{"compound": "WCa2SrN4", "space_group": "Pbca, No. 61", "method": "HSE06", "calculated minimum direct band gap [eV]": 3.72, "calculated band gap in the presence of spin-orbit coupling [eV]": 3.71, "calculated minimum vertical band gap in the presence of SOC [eV]": 3.72}
{"compound": "BaCr2P4O14", "space_group": "P-1, No. 2", "method": "HSE06", "calculated minimum direct band gap [eV]": 5.16}